First-principles data

According to ωB97X-D3(BJ), the gas-phase reaction SiCl(CH3)3 + Si(OCH3)(OSiH3)3 → Si(CH3)3(OSi(OSiH3)3) + CH3Cl (second reactant: a molecular model of a methoxy group; surface modeled: silica) has a Si–Cl interatomic distance for the bond that reacts in the first reactant of 2.08 angstrom, a MBO(Si–Cl) for the reacting bond in the first reactant of 1.09, a net charge on the Si atom in reactant 1 by Hirshfeld partitioning of 0.39 e, a C–O interatomic distance for the bond undergoing reaction in the second reactant of 1.42 angstrom, a Mayer's bond order for the reacting carbon-oxygen bond in the second-listed reactant of 0.87 and a Hirshfeld partial charge on the C atom of the second reactant of -0.02 e. At the ωB97X-D3(BJ) level, the activated complex through which SiH₂Cl₂ oxidatively adds to RhCl(PF₃)₂ in the gas phase to yield Rh(SiH₂Cl)Cl₂(PF₃)₂ (singlet PES) shows a length of the breaking Si–Cl bond of 2.20 angstrom, a Mayer bond order for the Si-Cl bond being cleaved of 0.79, a distance between the Rh and Si atoms of the bond being made of 2.60 angstrom, a MBO(Rh···Si) for the bond being formed of 0.42, a distance between the Rh and Cl atoms of the bond being made of 2.37 angstrom and a MBO(Rh···Cl) for the bond being formed of 0.55. At the ωB97X-D3(BJ) level, the association complex formed by BCl₃ and SiH₃N(CH₃)₂ in the gas phase before they exchange ligands to yield BCl₂N(CH₃)₂ and SiH₃Cl (in the singlet electronic state) shows a d(Si–Cl) for the bond formed by the reaction of 3.07 angstrom and a Si-Cl MBO (bond formed on reaction) of 0.09. At the B3LYP-D4/C-PCM level, the second transition state in the aqueous cleavage of the Si-Cl bond of SiCl2(OH)-Cl by F⁻ (3 further explicit waters, etchant at 1 mol/L, associative path; at this point: Si-Cl breaks) shows a length of the Si–Cl bond to the leaving group of 2.510 angstrom and an imag. freq. (abs. value) of 73 cm-1. At the ωB97X-D3(BJ) level, the gas-phase reaction SiCl(CH3)3 + B(OH)(OSiH3)2 → Si(CH3)3(OB(OSiH3)2) + HCl (second reactant: a molecular model of boron's hydroxyl; surface modeled: silica) shows a Si–Cl interatomic distance for the bond that reacts in the first reactant of 2.08 angstrom, a MBO(Si–Cl) for the reacting bond in the first reactant of 1.09, a net charge on the Si atom in reactant 1 by Hirshfeld partitioning of 0.39 e, a H–O interatomic distance for the bond undergoing reaction in the second reactant of 0.96 angstrom and a Mayer's bond order for the reacting hydrogen-oxygen bond in the second-listed reactant of 0.91. At the ωB97X-D3(BJ) level, gaseous SiCl2(SH)⁻ (singlet, anion of: dichloro(sulfanyl)silicon) shows a distance between the central Si atom and a coordinating Cl atom of 2.196 angstrom, a Si–S distance of 2.228 angstrom, an angle subtended at Si by two Cl atoms of 96 degrees and a θ(Cl–Si–S) of 98 degrees. According to ωB97X-D3(BJ), the reactant complex of the gas-phase protolysis SiH2Cl2 + N2H4 → SiH2ClNHNH2 + HCl (singlet) has a scissile Si–Cl bond distance of 2.08 angstrom, a Si-Cl Mayer bond order (bond broken by the reaction) of 1.05, a scissile H–N bond distance of 1.02 angstrom, a H-N Mayer bond order (bond broken by the reaction) of 0.99, a d(Si–N) for the bond formed by the reaction of 2.28 angstrom and a Si-N MBO (bond formed on reaction) of 0.37. At the ωB97X-D3(BJ) level, the transition state of the gas-phase silylation Ni(tmeda)Cl2 + Si2H6 → Ni(tmeda)(SiH3)Cl + SiH3Cl (singlet path; tmeda: tetramethylethylenediamine) shows a distance between the Si and Cl atoms of the bond being made of 2.11 angstrom and a MBO(Si···Cl) for the bond being formed of 0.92. According to ωB97X-D3(BJ), the vapor-phase conversion of RhH(CO)₃ into RhH(SiH₂Cl)Cl(CO)₃ via SiH₂Cl₂ oxidative addition has a Si–Cl distance in the product (broken bond) of 2.80 angstrom, a Mayer bond order (MBO) of the cleaved Si–Cl bond in the product of 0.17, a length of the newly formed Rh–Si bond in the product of 2.34 angstrom, a MBO of the newly formed Rh–Si bond in the product of 0.79, a length of the newly formed Rh–Cl bond in the product of 2.36 angstrom and a MBO of the newly formed Rh–Cl bond in the product of 0.79. According to ωB97X-D3(BJ), gaseous SiCl(OMe)⁻ (doublet, anion of: chloro(methoxo)silicon) has a Si–Cl distance of 2.275 angstrom, a Si–O distance of 1.713 angstrom and a θ(Cl–Si–O) of 98 degrees. At the ωB97X-D3(BJ) level, gaseous SiClI2⁺ (singlet, cation of: chlorodiiodosilyl radical) shows a Si–Cl distance of 1.965 angstrom, a distance between the central Si atom and a coordinating I atom of 2.305 angstrom, a θ(Cl–Si–I) of 119 degrees and an angle subtended at Si by two I atoms of 123 degrees. At the ωB97X-D3(BJ) level, the oxidative addition reaction Ir(acac)(g) + SiH₂Cl₂(g) → Ir(SiH₂Cl)(acac)Cl(g) (acac: acetylacetonate) shows a Si–Cl distance in the product (broken bond) of 3.15 angstrom, a Mayer bond order (MBO) of the cleaved Si–Cl bond in the product of 0.10, a length of the newly formed Ir–Si bond in the product of 2.26 angstrom, a MBO of the newly formed Ir–Si bond in the product of 1.13, a length of the newly formed Ir–Cl bond in the product of 2.27 angstrom and a MBO of the newly formed Ir–Cl bond in the product of 0.91. At the ωB97X-D3(BJ) level, the gas-phase complex formed between HfCl₄ and cyclic OSiH₂OSiH₂OSiH₂ before they react to yield Hf(OSiH₂OSiH₂OSiH₂Cl)Cl₃ (singlet; second reactant: a molecular model of a siloxane ring of three Si; surface modeled: silica) shows a d(Si–Cl) for the bond formed by the reaction of 3.13 angstrom and a Si-Cl MBO (bond formed on reaction) of 0.09. At the ωB97X-D3(BJ) level, the reactant complex of the gas-phase ligand exchange SiHCl3 + Al(N(CH3)2)3 → SiHCl2N(CH3)2 + Al(N(CH3)2)2Cl (in the singlet electronic state) shows a scissile Si–Cl bond distance of 2.05 angstrom, a Si-Cl Mayer bond order (bond broken by the reaction) of 1.21, a scissile Al–N bond distance of 1.99 angstrom, an Al-N Mayer bond order (bond broken by the reaction) of 0.58, a d(Si–N) for the bond formed by the reaction of 1.82 angstrom and a Si-N MBO (bond formed on reaction) of 0.88. According to ωB97X-D3(BJ), the gas-phase addition reaction of MoO₂Cl₂ with SiH₂Cl₂ giving MoO(SiH₂ClO)Cl₃ has a Si–Cl distance in the product (broken bond) of 3.49 angstrom, a Mayer bond order (MBO) of the cleaved Si–Cl bond in the product of 0.00, a length of the newly formed Mo–Cl bond in the product of 2.30 angstrom, a MBO of the newly formed Mo–Cl bond in the product of 1.04, a length of the newly formed Si–O bond in the product of 1.66 angstrom and a MBO of the newly formed Si–O bond in the product of 1.02. According to ωB97X-D3(BJ), the transition state of the gas-phase abstraction SiCl(CH3)3 + H → Si(CH3)3 + HCl (doublet path) has a length of the breaking Si–Cl bond of 2.32 angstrom, a Mayer bond order for the Si-Cl bond being cleaved of 0.73, a distance between the H and Cl atoms of the bond being made of 1.98 angstrom and a MBO(H···Cl) for the bond being formed of 0.21. According to ωB97X-D3(BJ), the association complex formed by Ta(CH₃)₃Cl₂ and Si₂H₆ in the gas phase before they exchange ligands to yield TaH(CH₃)₃Cl and SiH₃SiH₂Cl (in the singlet electronic state) has a d(Si–Cl) for the bond formed by the reaction of 3.65 angstrom and a Si-Cl MBO (bond formed on reaction) of 0.00. According to B3LYP-D4/C-PCM, the second transition state in the aqueous cleavage of the Si-Cl bond of SiCl3-Cl by acid hydrolysis with H3O⁺ (3 further explicit waters, etchant at 1 mol/L, associative path; at this point: Si-Cl breaks and 2 H transfers) has a length of the Si–Cl bond to the leaving group of 2.306 angstrom and an imag. freq. (abs. value) of 377 cm-1. At the ωB97X-D3(BJ) level, the product complex of the gas-phase reaction WCl5 + Si(NH2)4 → W(NH2)Cl4 + SiCl(NH2)3 (doublet; second reactant: a molecular model of an amino group; surface modeled: silicon nitride) shows a d(Si–Cl) for the bond formed by the reaction of 2.05 angstrom and a Si-Cl MBO (bond formed on reaction) of 1.16. At the ωB97X-D3(BJ) level, the pre-reaction complex of the gas-phase silylation ScCl₃ + Si₂H₆ → Sc(SiH₃)Cl₂ + SiH₃Cl (in the singlet electronic state) shows a d(Si–Cl) for the bond formed by the reaction of 3.51 angstrom and a Si-Cl MBO (bond formed on reaction) of 0.03. At the ωB97X-D3(BJ) level, the saddle point for the gas-phase SiH₂Cl₂ + Si₂Cl₆ → SiH₂ClSiCl₃ + SiCl₄ silylation reaction (singlet PES) shows a distance between the Si and Cl atoms of the bond being made of 2.15 angstrom and a MBO(Si···Cl) for the bond being formed of 0.85. According to ωB97X-D3(BJ), gaseous SiCl2Br (name: bromodichlorosilyl radical) has a distance between the central Si atom and a coordinating Cl atom of 2.040 angstrom, a Si–Br distance of 2.202 angstrom, a θ(Br–Si–Cl) of 110 degrees and an angle subtended at Si by two Cl atoms of 109 degrees. At the ωB97X-D3(BJ) level, the gas-phase reaction SiCl3(CH2CH2CH3) + Si(OSiH3)3 → SiCl2(CH2CH2CH3) + SiCl(OSiH3)3 (second reactant: a molecular model of an E′ centre, which is a threefold Si with an unpaired electron; surface modeled: silica) shows a r(Si–Cl) for the bond formed in the second product of 2.06 angstrom, a Si–Cl Mayer bond order in the second product (new bond) of 1.12 and a Hirshfeld partial charge on Si at the reaction center of the second product of 0.57 e. At the ωB97X-D3(BJ) level, the transition state for HCl + Si(NH₂)₄ → NH₃ + SiCl(NH₂)₃ in the gas phase (singlet path, step 1 of 2; second reactant: a molecular model of an amino group; surface modeled: silicon nitride) shows a d(Si–Cl) for the bond formed by the reaction of 3.58 angstrom and a Si-Cl MBO (bond formed on reaction) of 0.07. According to PBE0-D3(BJ), gaseous SiBr3Cl has a Si-Cl bond length of 2.03 angstrom and a Si-Br bond length of 2.19 angstrom. According to ωB97X-D3(BJ), gaseous SiClBr2I (name: dibromochloroiodosilane) has a Si–Cl distance of 2.025 angstrom, a distance between the central Si atom and a coordinating Br atom of 2.184 angstrom, a Si–I distance of 2.389 angstrom, an angle subtended at Si by two Br atoms of 109 degrees, a θ(Br–Si–Cl) of 109 degrees and a θ(Br–Si–I) of 110 degrees. According to ωB97X-D3(BJ), the gas-phase insertion transition state [SiCl₄···SiH₂]‡ leading to SiH₂ClSiCl₃ (singlet PES) has a length of the breaking Si–Cl bond of 2.11 angstrom, a Mayer bond order for the Si-Cl bond being cleaved of 0.96, a r_Si–Si (bond being formed) of 2.80 angstrom, a MBO of the forming Si–Si bond of 0.37, a distance between the Si and Cl atoms of the bond being made of 2.45 angstrom and a MBO(Si···Cl) for the bond being formed of 0.47. At the ωB97X-D3(BJ) level, the encounter complex for gas-phase formation of Mo(N(CH₃)₂)Cl₄ and SiH₃Cl from MoCl₅ and SiH₃N(CH₃)₂ by ligand exchange (doublet state) shows a d(Si–Cl) for the bond formed by the reaction of 3.02 angstrom and a Si-Cl MBO (bond formed on reaction) of 0.09. At the ωB97X-D3(BJ) level, gaseous SiCl2(NiPr2)⁺ (singlet, cation of: dichloro(diisopropylamido)silicon) shows a distance between the central Si atom and a coordinating Cl atom of 1.965 angstrom, a Si–N distance of 1.631 angstrom, an angle subtended at Si by two Cl atoms of 115 degrees, a smallest angle subtended at silicon by its chlorine and nitrogen neighbours of 121 degrees and a largest Cl–Si–N bond angle of 124 degrees. According to ωB97X-D3(BJ), the gas-phase reaction SiCl3(CH2CH2CH3) + cyclo[OSiH2OSiH2] → SiCl2(CH2CH2CH3)(OSiH2OSiH2Cl) (second reactant: a molecular model of a siloxane ring of two Si; surface modeled: silica) has a Si–Cl distance in the product (broken bond) of 3.94 angstrom, a Mayer bond order (MBO) of the cleaved Si–Cl bond in the product of 0.00, a length of the newly formed Si–O bond in the product of 1.62 angstrom, a MBO of the newly formed Si–O bond in the product of 1.20, a length of the newly formed Si–Cl bond in the product of 2.05 angstrom and a MBO of the newly formed Si–Cl bond in the product of 1.12. At the ωB97X-D3(BJ) level, the first-order saddle point on the gas-phase ligand-exchange pathway from GeCl₄ + Si₂H₆ to GeHCl₃ + SiH₃SiH₂Cl (singlet PES) shows a distance between the Si and Cl atoms of the bond being made of 2.48 angstrom and a MBO(Si···Cl) for the bond being formed of 0.51. At the ωB97X-D3(BJ) level, the transition state for SiCl(CH₃)₃ + HOSiH₂OSiH₂OH → Si(CH₃)₃(OSiH₂OSiH₂OH) + HCl in the gas phase (singlet path; second reactant: a molecular model of a pair of neighbouring silanols; surface modeled: silica) shows a length of the breaking Si–Cl bond of 2.40 angstrom, a Mayer bond order for the Si-Cl bond being cleaved of 0.65, a length of the breaking H–O bond of 0.98 angstrom, a Mayer bond order for the H-O bond being cleaved of 0.84, a distance between the Si and O atoms of the bond being made of 2.10 angstrom and a MBO(Si···O) for the bond being formed of 0.46.